Simulation summary

MgPtIn [F-43m] by derived from r2SCAN, and from the RPA on the lowest face (on RPBE's orbitals, with r2SCAN's relaxation) → ratio of shear modulus times atomic spacing to surface energy by the RPA 7.1